DFT results

## CoNi4Al5 in P3m1, trigonal
EAM (force field) results
volume: 12.6 Å³/atom

## KAlS2 in C2, monoclinic
HSE results
volume: 30.9 Å³/atom

## NaHgPS4 in I-4, tetragonal
PET-MAD-S 1.6+D3(BJ) (machine-learned potential) results
volume: 26.2 Å³/atom

## ZrVSb in I4/mmm
GGA-PBEsol results
volume: 19.0 Å³/atom